Crystal  Symmetry  Case  Method  Result
cubic GaMnPd2  #225  -  r2SCAN  density of states within about 0.2 eV of the Fermi energy 0.425 states/eV per atom; average vF 7.754 10⁵ m/s; electron spin polarization in an energy window around EF -17.92 %; largest local spin magnetic moment μ_spin 4.186 μB
tetragonal CdMgZn2  #139  on the lattice of MgAuZn2  r2SCAN  density of states within about 0.2 eV of the Fermi energy 0.273 states/eV per atom; average vF 12.03 10⁵ m/s; intraband plasma frequency ωp (isotropic average) 9.242 eV; basal-plane Drude plasma energy ħω_p 9.218 eV; Drude plasma energy ħω_p along the c axis 9.290 eV; direction-averaged ρλ 8.232 10⁻¹⁶ Ω m²
hexagonal N5Ti2W3  #187  -  SCAN  density of states within about 0.2 eV of the Fermi energy 0.270 states/eV per atom
cubic Ba2CdIn  #225  -  LDA  density of states within about 0.2 eV of the Fermi energy 0.688 states/eV per atom; average vF 5.233 10⁵ m/s